HSE run on tetragonal GaIn2Zr (I4/mmm) finished: volume = 21 Å³ per atom
SevenNet-0 (machine-learned potential) run on tetragonal Li2O4PTl (I-42m) finished: volume = 13 Å³ per atom
rVV10 run on rhombohedral ordered InTe0.5Se0.25S0.25 (R3m) finished: volume = 33 Å³ per atom
rMS-RPBEl run on trigonal ordered Mg0.25Cd0.75Se0.25Te0.75 (P3m1), -0.75% uniaxial strain parallel to [11-20] finished: volume = 34 Å³ per atom
SevenNet-l3i5 (machine-learned potential) run on hexagonal Ag3CuTi2 (P-6m2), biaxial ε∥ = -1.5%, (11-20) plane finished: volume = 16 Å³ per atom
r2SCAN+D3(BJ) run on monoclinic ordered NbS1.5Se0.5 (Pm) finished: volume = 20 Å³ per atom
GGA-PBEsol run on tetragonal magnesium tin nitride (MgSnN2) (I41/amd) finished: volume = 11 Å³ per atom
HSE run on Mg2InNbO6 (R3) finished: volume = 11 Å³ per atom